Q: What does r²SCAN+U give for Sr9Cr5O18 in Cmc21?
A: The B_0 is 117 GPa.

Task: estimate the r2SCAN meta-GGA result for monoclinic Pb2TiO(SeO3)2ClF in No. 4.
Answer: energy separation between the two highest valence bands 0.00 eV

Q: What does r²SCAN+rVV10 give for orthorhombic Na2LiFeN2 in No. 72?
A: The ΔH_f is -0.3 eV atom⁻¹.

Q: What does r2SCAN meta-GGA give for monoclinic FeTh2Se5 in No. 15?
A: The 3d orbital population per Fe atom (occupied states) is 6.4, the barycentre of the filled part of the Fe 3d band referenced to the valence band edge E_v is -3.13 eV, the 6d orbital population per Th atom (occupied states) is 2.3, the 5f orbital population per Th atom (occupied states) is 0.6, the barycentre of the filled part of the Th 5f band referenced to the valence band edge E_v is -2.00 eV and the 4p orbital population per Se atom (occupied states) is 4.6.

Q: What does r²SCAN+U give for Na2LiNpCl8 in P2/m?
A: The magnetic moment per atom is 0.2 μB/atom.

Q: What does r2SCAN meta-GGA give for Li2CaHfSe4 in P2/m?
A: The ΔH_f is -1.7 eV atom⁻¹.

Task: estimate the r2SCAN meta-GGA result for hexagonal Ho3Mn3Ga2Si in No. 189.
Answer: 5d orbital population per Ho atom (occupied states) 2.2, occupied Ho 5d band center relative to the Fermi level -2.08 eV, 3d orbital population per Mn atom (occupied states) 5.5, occupied Mn 3d band center relative to the Fermi level -3.20 eV, 4s orbital population per Ga atom (occupied states) 1.2 and occupied Ga 4s band center relative to the Fermi level -6.41 eV

Q: What does r2SCAN meta-GGA give for tetragonal TiNi9Sn2 in No. 123?
A: The cell volume per atom is 12 Å³ per atom.

Task: estimate the r²SCAN+U+rVV10 result for tetragonal Cs2MnBr5 in No. 123.
Answer: cell volume per atom 37 Å³ per atom

Q: What does r2SCAN meta-GGA give for Hf2CuAl3 in R-3m?
A: The net spin moment with SOC is 0.44 μB per formula unit.

Q: What does HSE06 hybrid DFT give for rhombohedral La6AgTe8 in No. 148?
A: The computed band gap is 0.0 eV.

Q: What does r2SCAN meta-GGA give for orthorhombic TaNiP in No. 62?
A: The ε′(633 nm) is 5.2 and the imaginary permittivity ε″ at 633 nm is 19.

Q: What does r²SCAN+U give for monoclinic Rb2PuF7 in No. 15?
A: The energy above the hull (EAH) is 5 meV atom⁻¹ and the calculated density is 5.61 g cm⁻³.

Q: What does r2SCAN meta-GGA give for hexagonal AlTi2V2N3 in No. 194?
A: The 3p orbital population per Al atom (occupied states) is 2.3, the occupied Al 3p band center relative to the Fermi level is -3.54 eV, the 3d orbital population per Ti atom (occupied states) is 2.5, the occupied Ti 3d band center relative to the Fermi level is -4.37 eV, the 3d orbital population per V atom (occupied states) is 3.8 and the occupied V 3d band center relative to the Fermi level is -2.51 eV.

Task: estimate the r2SCAN meta-GGA result for Ca3Y5S8 in R-3m.
Answer: ΔH_f -2.3 eV atom⁻¹

Task: estimate the r2SCAN meta-GGA result for tetragonal Zr2PdPtCu2Al2 in No. 115.
Answer: ΔH_f -0.7 eV atom⁻¹